Computed values

SnRu₂Y₃ (P4/mmm)
functional: r²SCAN
4d orbital population per Y atom (occupied states): 2.1
Y 4d-band center vs. E_F (occupied states): -2.01 eV
4d orbital population per Ru atom (occupied states): 7.5
Ru 4d-band center vs. E_F (occupied states): -1.66 eV
5s orbital population per Sn atom (occupied states): 1.4
Sn 5s-band center vs. E_F (occupied states): -7.75 eV

CrLa₃S₆ (Pnnm)
functional: r²SCAN
occupied S 3p band centre relative to the VBM: -2.44 eV

C₇H₁₄AgF₃O₃S₄Si (P2₁)
functional: r2SCAN+rVV10
2p orbital population per C atom (occupied states): 3.1
occupied C 2p band centre relative to the VBM: -5.23 eV
2p orbital population per O atom (occupied states): 4.8
occupied O 2p band centre relative to the VBM: -4.19 eV
3p orbital population per S atom (occupied states): 3.3
occupied S 3p band centre relative to the VBM: -3.99 eV

InMg₈ (I4/mmm)
functional: r²SCAN
electric field gradient (EFG) V_zz at indium nuclei: -2.40 ×10²¹ V/m²
In-site field-gradient asymmetry parameter: 0.00
modulus of the indium nuclear quadrupole coupling e²Qq/h: 44.8 MHz
highest pure quadrupole resonance frequency of indium: 7.46 MHz